Simulation summary

wolframite indium orthotantalate, neutral Ta monovacancy (V<sub>Ta</sub>), 24-atom supercell / DFT (PBE) / M<sub>tot</sub> per cell 5 Bohr magnetons / maximum spin magnetic moment on a single atom 0.776 Bohr magnetons